Crystal & Space group & Case & Method & Result & experimental value \\
\hline
CrB-type YSi & Cmcm & (001) surface, 17.1 Å film & r2SCAN+D3(BJ)-ATM & theoretical band gap 0.00 eV & bulk YSi (Cmcm): band gap = 0 eV (metallic, no gap) \\
CdHg3Se4 & Pmn2_1, #31 & Te replacing Se (site 1 of 3), substituted fraction x = 1/16 & PBEsol & substitution energy 0.25 eV & - \\